DFT (PBEsol) run on La₂Ag₁₇ in R3̄m finished: lowest Γ-point phonon frequency excluding acoustic modes (imaginary reported as negative) = 35.45 cm^-1
PET-OMat-S (machine-learned potential) run on IrNiSi₂ in Pmn2₁ finished: lowest Γ-point phonon frequency excluding acoustic modes (imaginary reported as negative) = 94.38 cm^-1
RPBE run on anatase TiO₂, ε_biax = -1% in the (110) plane finished: lowest Γ-point phonon frequency excluding acoustic modes (imaginary reported as negative) = 72.60 cm^-1
PET-OMAD-S (machine-learned potential) run on InGa₂Sb₃ in Imm2 finished: lowest Γ-point phonon frequency excluding acoustic modes (imaginary reported as negative) = 40.83 cm^-1